Computed values

We ran HSE06 with r2SCAN's spin-orbit shift on a SnO/PbFI van der Waals heterostructure and found that its calculated Eg(PbFI) is 2.77 eV and its calculated Eg(SnO) is 3.96 eV.

When MnF₂(110)/CdTe(100), lattice match 2 is calculated with r2SCAN+rVV10, the separation work is 0.565 J/m², the d_min (film–substrate) is 2.50 Å and the dipole potential step across the interface is 0.470 eV.

We ran r2SCAN+rVV10 with HSE06 band edges on ZnTe(110) deposited on Li₃NbO₄(110) and found that its valence band discontinuity ΔEv (positive if higher in ZnTe) is 2.98 eV and its conduction band discontinuity ΔEc (positive if higher in ZnTe) is -0.465 eV.

We ran r2SCAN+rVV10 on a Re(0001) coating on TaN(110) (rock salt type) and found that its interfacial distance is 2.04 Å.

When cubic GeTe(110)/Sr₂SnS₄(010), lattice match 2 is calculated with r2SCAN+rVV10, the separation work is 0.445 J/m², the d_min (film–substrate) is 2.54 Å and the dipole potential step across the interface is 0.755 eV.

When FeNi(100)/Cu(110), lattice match 3 is calculated with r2SCAN+rVV10, the separation work is 4.80 J/m², the d_min (film–substrate) is 2.48 Å and the ΔΦ (FeNi relative to Cu) is -0.114 eV.

We ran r2SCAN with HSE06 band edges on the interface between BaNi and a-SiO₂ (remark: a learned potential made the glass; doubtful) and found that its p-SBH is 6.44 eV.

We ran r2SCAN+rVV10 on Cu(100)/Ga₂AsP(001) [zincblende (100)] and found that its d_min (film–substrate) is 2.35 Å and its dipole potential step across the interface is 0.133 eV.

When Rb₂TeCl₆(100)/LiC(011) is calculated with r2SCAN+rVV10, the separation work is 0.166 J/m², the d_min (film–substrate) is 2.69 Å and the dipole potential step across the interface is -0.0953 eV.

We ran r2SCAN+rVV10 on TaO₂(100)/AlGaN₂(100) [wurtzite (11-20)] and found that its d_min (film–substrate) is 1.75 Å and its dipole potential step across the interface is 1.52 eV.

When Nb₃Te₄(112̄0)/TiSi(001) is calculated with r2SCAN+rVV10, the separation work is 1.68 J/m², the d_min (film–substrate) is 2.45 Å and the ΔΦ (Nb₃Te₄ relative to TiSi) is 0.540 eV.

When I4/mcm SrS2(112) on P63/mmc SrCuAs(10-12) is calculated with r2SCAN+rVV10 with HSE06 band edges, the valence band discontinuity ΔEv (positive if higher in SrS₂) is -1.67 eV and the conduction band discontinuity ΔEc (positive if higher in SrS₂) is 0.178 eV.